Simulation summary

formula & space group & system & method & remark & result \\
\hline
MoGeSi & Pnma, orthorhombic & - & GGA-PBEsol & - & D(E) averaged from about 0.4 eV below to about 0.4 eV above EF 0.123 states/eV per atom \\
HfNbGe2O8 & P-4m2 & - & LDA & - & D(E) averaged from about 0.4 eV below to about 0.4 eV above EF 0.175 states/eV per atom \\
FePt & R-3m & no spin & GGA-PBEsol & - & D(E) averaged from about 0.4 eV below to about 0.4 eV above EF 1.875 states/eV per atom; ΔE relative to the FM-initialized calculation 493.5 meV per Fe atom \\
W2V2S3Se5 & Pm, monoclinic & - & optB88-vdW & doubtful & D(E) averaged from about 0.4 eV below to about 0.4 eV above EF 0.492 states/eV per atom \\